Within RPBE//r2SCAN+rVV10, the reaction Mg(OCH3)* + F* → Mg vacancy + MgF(OCH3)(g) at a top Mg atom (originally bonded to 5 F) on (110) MgF2 surface (1.58 nm² surface cell) (remark: not checked against measurements) is found to have a desorption energy of the etch product of 4.15 eV.
Within r2SCAN+rVV10, the reaction Al(hfac)* + 2 F* → AlF2(hfac)(g) at the added Al atom (originally bonded to 5 F) on α-AlF3(01-12) with one extra AlF3 formula unit (1.92 nm² surface cell) (remark: not checked against measurements; a state may be metastable) is found to have a desorption energy of the etch product of 3.22 eV.
The reaction Hf(PMe3)* + 4 F* → Hf vacancy + HfF4(PMe3)(g) at a top Hf atom (originally bonded to already come out onto the surface, 6.3 Å from its site, and has 6 F) on fluorinated (-111)-oriented slab of monoclinic HfO2 with 18.3 × 10¹⁴ fluorine atoms per cm² (for a reconstructed variant of the surface, lateral cell area 1.31 nm²) was studied in ωB97M-V//r2SCAN+rVV10 (remark: not checked against measurements; a state may be metastable; the surface has many rebuilt forms, and lower ones may exist; the surface is metastable, as it has a lower form), where its desorption energy of the etch product equals 3.74 eV.
Within r2SCAN+rVV10, the reaction Hf(PEt3)* + 4 F* → Hf vacancy + HfF4(PEt3)(g) at a top Hf atom (originally bonded to 6 F) on (100) HfF4 surface (1.52 nm² surface cell) (remark: not checked against measurements) is found to have a desorption energy of the etch product of 4.63 eV.
The reaction Zn(acac)2* → Zn vacancy + Zn(acac)2(g) at a top Zn atom (originally bonded to 4 F and 1 O) on fluorinated wz-ZnO(10-10), 11.9 F nm⁻² (1.34 nm² surface cell) was studied in ωB97M-V//r2SCAN+rVV10 (remark: not checked against measurements; crowded by its periodic images; the surface is metastable, as it has a lower form), where its desorption energy of the etch product equals 3.05 eV.
Within RPBE//r2SCAN+rVV10, the reaction Zr(NMe2)2* + 2 F* → ZrF2(NMe2)2(g) at the added Zr atom (originally bonded to 6 F) on β-ZrF4(100) plus one ZrF4 formula unit (1.54 nm² surface cell) (remark: not checked against measurements; a state may be metastable) is found to have a desorption energy of the etch product of -0.21 eV.
Within ωB97M-V//r2SCAN+rVV10, the reaction HfCl4* → Hf vacancy + HfCl4(g) at a top Hf atom (originally bonded to 6 F) on (100) HfF4 surface (1.52 nm² surface cell) (remark: not checked against measurements; a state may be metastable) is found to have a desorption energy of the etch product of 2.49 eV.
The reaction Ga(hfac)2* + F* → Ga vacancy + GaF(hfac)2(g) at a top Ga atom (originally bonded to 3 F and 2 O) on fluorinated (010)-oriented beta-phase Ga2O3, fluorine areal density 11.6×10¹⁴ cm⁻² (1.37 nm² surface cell) was studied in RPBE//r2SCAN+rVV10 (remark: not checked against measurements; a state may be metastable; the surface is metastable, as it has a lower form), where its desorption energy of the etch product equals -0.75 eV.
The reaction Ni(PEt3)* + 2 Cl* → NiCl2(PEt3)(g) at the added Ni atom (originally bonded to 4 Cl) on NiCl2(10-14) carrying one additional NiCl2 formula unit (1.44 nm² surface cell) was studied in RPBE//r2SCAN+rVV10 (remark: not checked against measurements; a structure isn't fully relaxed; another spin state is close in energy), where its desorption energy of the etch product equals 0.02 eV.
The reaction Y(hfac)2* + F* → Y vacancy + YF(hfac)2(g) at a top Y atom (originally bonded to 3 O and 3 F) on fluorinated bixbyite Y2O3(111), with 3.1 F per nm² (1.94 nm² cell) was studied in RPBE//r2SCAN+rVV10 (remark: not checked against measurements; a state may be metastable), where its desorption energy of the etch product equals 2.83 eV.
Within rev-vdW-DF2//r2SCAN+rVV10, the reaction LaCl2* + F* → La vacancy + LaFCl2(g) at a top La atom (originally bonded to 9 F) on (0001) LaF3 surface (1.33 nm² surface cell) (remark: not checked against measurements) is found to have a desorption energy of the etch product of 5.69 eV.
The reaction Al(DME)* + 3 F* → Al vacancy + AlF3(DME)(g) (DME = 1,2-dimethoxyethane) at a top Al atom (originally bonded to 3 O and 3 F) on fluorinated alpha-Al2O3(0001), 15.3 F/nm² (1.37 nm² surface cell) was studied in RPBE//r2SCAN+rVV10 (remark: not checked against measurements; a state may be metastable), where its desorption energy of the etch product equals 0.34 eV.
The reaction Hf(py)2* + 4 F* → Hf vacancy + HfF4(py)2(g) (py = pyridine) at a top Hf atom (originally bonded to already come out onto the surface, 6.3 Å from its site, and has 6 F) on fluorinated monoclinic HfO2(-111), with 18.3 F per nm² (in a rebuilt form of the surface, 1.31 nm² cell) was studied in rev-vdW-DF2//r2SCAN+rVV10 (remark: not checked against measurements; crowded by its periodic images; the surface has many rebuilt forms, and lower ones may exist; the surface is metastable, as it has a lower form), where its desorption energy of the etch product equals 3.37 eV.
Within HSE06-D3(BJ)//r2SCAN+rVV10, the reaction Y(HCOO)* + 2 F* → Y vacancy + YF2(HCOO)(g) at a top Y atom (originally bonded to 8 F) on (010) YF3 surface (1.66 nm² surface cell) (remark: not checked against measurements) is found to have a desorption energy of the etch product of 5.66 eV.
Within HSE06-D3(BJ)//r2SCAN+rVV10, the reaction InCl3(CH3CN)* + 3 H* (on O) → In vacancy holding 3 H + InCl3(CH3CN)(g) at a top In atom (originally bonded to 5 O) on pristine bixbyite In2O3(111) surface (1.78 nm² surface cell) (remark: not checked against measurements; a state may be metastable; the last uptake includes an O atom's return to its site) is found to have a desorption energy of the etch product of 2.97 eV.
Within HSE06-D3(BJ)//r2SCAN+rVV10, the reaction Co(PEt3)* + 2 Cl* → Co vacancy + CoCl2(PEt3)(g) at a top Co atom (originally bonded to 5 Cl) on (10-14) CoCl2 surface (1.49 nm² surface cell) (remark: not checked against measurements; another spin state is close in energy) is found to have a desorption energy of the etch product of 3.08 eV.
Within ωB97M-V//r2SCAN+rVV10, the reaction Mg(OH)* + Cl* → Mg vacancy + MgCl(OH)(g) at a top Mg atom (originally bonded to 5 Cl) on MgCl2(10-14) (1.56 nm² cell) (remark: not checked against measurements) is found to have a desorption energy of the etch product of 4.20 eV.